First-principles data

monoclinic Fe$_2$RhPt$_2$ [C2/m] by r2SCAN -> bulk modulus 222 GPa
SrBiO3 [P21/c] by r2SCAN -> mean Bader basin volume (Sr) 17.0 Å³, mean Bader basin volume (Bi) 14.9 Å³, mean Bader basin volume (O) 15.2 Å³
monoclinic BaCu$_3$Sb$_2$ [C2/m] by r2SCAN -> electrons per atom (filled shells, Ba 5p) 6.0, band centre from the Fermi level (filled shells, Ba 5p) -13.90 eV, electrons per atom (filled shells, Cu 3d) 9.8, band centre from the Fermi level (filled shells, Cu 3d) -3.05 eV, electrons per atom (filled shells, Sb 5s) 1.7, band centre from the Fermi level (filled shells, Sb 5s) -9.60 eV
orthorhombic CH$_3$N$_2$ORb [Pbca] by r2SCAN+rVV10 -> mean Bader basin volume (Rb) 25.9 Å³, mean Bader basin volume (C) 4.3 Å³, mean Bader basin volume (O) 15.3 Å³, mean Bader basin volume (N) 17.1 Å³, mean Bader basin volume (H) 3.1 Å³
orthorhombic Ca$_2$CoRh$_2$Ir$_2$B$_4$ [Fmmm] by r2SCAN -> permittivity at 633 nm (ε1) 3.4, permittivity at 633 nm (ε2) 22
tetragonal Sr$_2$MgPd$_3$Sn$_4$ [P$\bar{4}$m2] by r2SCAN -> states at Fermi level with spin-orbit coupling 0.46 per eV per atom
orthorhombic Ba$_2$YMgTe$_5$ [Cmc2$_1$] by r2SCAN+rVV10 -> states at the Fermi level per eV per atom of its element (Ba 5d) 0.098, states at the Fermi level per eV per atom of its element (Y 4d) 0.093, states at the Fermi level per eV per atom of its element (Te 5s) 0.005, states at the Fermi level per eV per atom of its element (Te 5p) 1.00
monoclinic Ca$_2$ScWO$_6$ [P2$_1$/c] by r2SCAN+U -> formation energy -3.18 eV/atom
monoclinic AgInGe$_2$O$_6$ [C2/c] by r2SCAN + spin-orbit coupling -> r2SCAN gap with the coupling 0.56 eV
tetragonal Na$_2$Mn$_2$OSe$_2$ [I4/mmm] by r2SCAN shifted to the HSE06 gap -> refractive index at 589 nm (across c) 2.41, refractive index at 589 nm (along c) 2.37
CoSbTe [Pmn21] by r2SCAN -> calculated band gap 0.00 eV
Ca5Pd6In [Immm] by r2SCAN -> unscreened plasma energy of free electrons 4.29 eV, least unscreened plasma energy over polarisations 4.09 eV, lowest plasmon 10.13 eV, plasmonic quality −ε1/ε2 at 633 nm 1.2, sunlight absorbed by an opaque piece 30 %, daylight through a 10 nm film 48 %
monoclinic AuSc$_4$SeS$_2$ [P2/m] by r2SCAN -> field gradient Vzz (Se) 3.77 ×10²¹ V/m², field gradient's asymmetry (Se) 0.11
LiAgCoCl6 [C2/c] by r2SCAN+U -> mean Bader basin volume (Li) 3.5 Å³, mean Bader basin volume (Ag) 16.8 Å³, mean Bader basin volume (Co) 10.0 Å³, mean Bader basin volume (Cl) 26.5 Å³
HfTa3Ga2 [Fmm2] by r2SCAN -> field gradient Vzz (Hf) -11.2 ×10²¹ V/m², field gradient's asymmetry (Hf) 0.23, quadrupole coupling size (Hf) 916 MHz, highest NQR line (Hf) 195 MHz, field gradient Vzz (Ga) 6.50 ×10²¹ V/m², field gradient's asymmetry (Ga) 0.04
monoclinic K$_3$SiS$_3$ [C2/m] by r2SCAN+rVV10 -> electron density of states mass 0.87 m_e, effective density of conduction states at 300 K 2e+19 per cm³, distance to the next conduction band 0.85 eV, hole mass 1.8 m_e, hole density of states mass 4.6 m_e, effective density of valence states at 300 K 2.5e+20 per cm³
orthorhombic AgZn$_4$ [Immm] by r2SCAN -> states at the Fermi level 0.25 per eV per atom
tetragonal CaScZrIr$_2$ [I$\bar{4}$m2] by r2SCAN -> absorption of a small sphere in water (400 to 700 nm) 15 μm²/μm³, absorption of a small sphere in water (700 to 1350 nm) 6.8 μm²/μm³
trigonal KTlCdCl$_6$ [P312] by r2SCAN+rVV10 shifted to the HSE06 gap -> refractive index at 589 nm (across c) 1.84, refractive index at 589 nm (along c) 1.82
cubic PdBe$_5$ [F$\bar{4}$3m] by r2SCAN -> nearest neighbours (Be–Be) 2.11 Å, nearest neighbours (Pd–Be) 2.48 Å
orthorhombic Y$_6$Rh$_2$Ge [Immm] by r2SCAN -> interband ε2 (3 eV) 13, interband ε2 (5 eV) 6.4
Ca5Al [Cmmm] by r2SCAN -> nearest neighbours (Ca–Al) 3.45 Å, nearest neighbours (Ca–Ca) 3.47 Å
monoclinic CsW$_2$O$_2$F$_9$ [P2/c] by r2SCAN -> field gradient Vzz (O) -4.78 ×10²¹ V/m², field gradient's asymmetry (O) 0.06, quadrupole coupling size (O) 2.96 MHz, highest NQR line (O) 0.887 MHz
LuNi4As2 [P42/mnm] by r2SCAN -> band centre from the Fermi level (filled shells, As 4s) -12.67 eV, electrons per atom (filled shells, As 4p) 3.8, band centre from the Fermi level (filled shells, As 4p) -5.00 eV
tetragonal Rb$_3$MnF$_7$ [P4/mbm] by r2SCAN+U shifted to the HSE06 gap -> refractive index at 589 nm (across c) 1.54, refractive index at 589 nm (along c) 1.55
tetragonal NiMnSe$_2$ [P4/mmm] by r2SCAN+rVV10 -> sunlight absorbed by an opaque piece 60 %, daylight through a 10 nm film 32 %, mean interband ε2 from 800 to 2500 nm 7.0
C9H6Br2Cl2N4O2 [P-1] by r2SCAN+rVV10 -> mean Bader basin volume (C) 7.8 Å³, mean Bader basin volume (H) 3.5 Å³, mean Bader basin volume (O) 19.0 Å³, mean Bader basin volume (N) 14.9 Å³, mean Bader basin volume (Br) 33.4 Å³, mean Bader basin volume (Cl) 26.9 Å³
orthorhombic YbCrSb$_3$ [Pbcm] by r2SCAN -> band centre from the Fermi level (filled shells, Sb 5s) -9.53 eV, electrons per atom (filled shells, Sb 5p) 3.4, band centre from the Fermi level (filled shells, Sb 5p) -3.05 eV
tetragonal V$_2$CrCoIr$_2$Al$_2$ [P$\bar{4}$m2] by r2SCAN -> colour CIELAB (L*) 78, colour CIELAB (a*) 0.00, colour CIELAB (b*) -7, colour CIELAB (C*) 7
rhombohedral Mg$_3$PN [R$\bar{3}$c] by r2SCAN -> mean Bader basin volume (Mg) 5.5 Å³, mean Bader basin volume (P) 36.0 Å³, mean Bader basin volume (N) 19.5 Å³
tetragonal Cs$_2$CuI$_2$Br$_4$ [I4/mmm] by r2SCAN+rVV10 -> energy above hull 45 meV/atom, cohesive energy 2.66 eV/atom, density 4.70 g/cm³, formation energy with spin-orbit coupling -1.046 eV/atom
Ti4InC2Bi [P-6m2] by r2SCAN -> states at the Fermi level 0.39 per eV per atom